Simulation summary

We ran r2SCAN meta-GGA on InMgCa (001) (Pnma, No. 62) (d<sub>slab</sub> = 13.1 Å) and found that its vacuum work function is 3.2 eV.

We ran DFT (PBEsol) on Y<sub>3</sub>Te<sub>2</sub>S<sub>2</sub> (001) (C2/m, No. 12) (d<sub>slab</sub> = 14.4 Å) and found that its vacuum work function is 4.3 eV.

When a (001)-cut slab of SnTa (approximately 11 Å thick, with Ge on the outermost Sn sites) is calculated with DFT (PBEsol), the vacuum work function is 4.1 eV.

When IrLaGe (001) (P2<sub>1</sub>3, No. 198) (d<sub>slab</sub> = 9.7 Å) is calculated with HSEsol+SOC, the vacuum work function is 3.5 eV.

When RuMoGe (11-20) (P-6m2, No. 187) (d<sub>slab</sub> = 10.5 Å) is calculated with DFT (PBEsol), the vacuum work function is 4.8 eV.

When Al<sub>2</sub>Ag<sub>2</sub>Sr (100) (I4/mmm, No. 139) (d<sub>slab</sub> = 4.3 Å) is calculated with SCAN+rVV10, the vacuum work function is 3.4 eV.

We ran HISS on AgFrF<sub>5</sub> (100) (C2/m, No. 12) (d<sub>slab</sub> = 13.3 Å) and found that its vacuum work function is 9.6 eV.

We ran r2SCAN+SOC on the (110) surface of MoPAs (C2/m) (8.9 Å film) and found that its vacuum work function is 4.8 eV.

We ran DFT (PBEsol) on the (001) surface of HfCoSi2 (Cmcm) (5.8 Å film) and found that its vacuum work function is 4.5 eV.

We ran DFT (PBEsol) on Cu<sub>3</sub>Ag<sub>7</sub> (010) (Amm2, No. 38) (d<sub>slab</sub> = 6.0 Å) and found that its vacuum work function is 4.5 eV.

We ran r2SCAN+SOC on Zr<sub>3</sub>Se<sub>2</sub> (100) (I4/mmm, No. 139) (d<sub>slab</sub> = 5.5 Å) and found that its vacuum work function is 3.6 eV.

We ran r2SCAN meta-GGA on a (100)-oriented surface of TbPd2Ge2 (terbium palladium germanide) (I4/mmm) (slab thickness = 8.4 Å) and found that its vacuum work function is 4.2 eV.